{"formula": "tetragonal Pt₂Co", "sg": "I4/mmm", "xc": "PBEsol", "remark": "doubtful", "MAE per atom (> 0 for easy axis) [meV per atom]": -0.474, "Ku [MJ/m³]": -5.574}
{"formula": "tetragonal W₂IrCo", "sg": "P4/mmm", "xc": "PET-OMat-S (machine-learned potential)", "average volume per atom [A^3/atom]": 14.2}
{"formula": "monoclinic ordered Na₀.₅Li₀.₅TiS₂", "sg": "P2₁/m", "case": "superlattice period 2 + 2", "xc": "HISS", "average volume per atom [A^3/atom]": 16.8}
{"formula": "monoclinic CsHTe", "sg": "P2₁/m", "xc": "r2SCAN", "E_form [eV/atom]": -0.68}
{"formula": "CsKNbVN4", "sg": "F-43m", "case": "1 + 1 superlattice", "xc": "SevenNet-0 (machine-learned potential)", "compression modulus [GPa]": 109}
{"formula": "rhombohedral ScSbIn₂O₆", "sg": "R3", "case": "superlattice period 1 + 1", "xc": "mBJ", "remark": "doubtful", "average electron effective mass [mₑ]": 3.07}
{"formula": "orthorhombic TiSnS₄", "sg": "P222₁", "case": "superlattice period 2 + 2", "xc": "GLLB-SC", "theoretical bandgap energy [eV]": 2.83}
{"formula": "rhombohedral Sc₄Os₃Ru₃Co₂", "sg": "R-3m", "case": "superlattice period 1 + 1", "xc": "r2SCAN", "E_form [eV/atom]": -0.39}
{"formula": "InGaSSe₂", "case": "2D sheet, parallel bilayer, Se-on-Se stacking", "xc": "rev-vdW-DF2", "interlayer binding energy of the bilayer [J m-2]": 0.173}
{"formula": "orthorhombic MnCo₃Ga₂", "sg": "Cmmm", "xc": "PBEsol", "E_form [eV/atom]": -0.23}
{"formula": "orthorhombic RbGaS₂", "sg": "Ama2", "xc": "PBEsol", "mh* (harmonic average over directions) [mₑ]": 1.514}
{"formula": "tetragonal ordered TlAgSe₀.₅S₀.₅", "sg": "P4mm", "case": "superlattice period 1 + 1", "xc": "rev-vdW-DF2", "remark": "doubtful: the gap is so narrow that the bands may be inverted", "mh* (harmonic average over directions) [mₑ]": 0.652}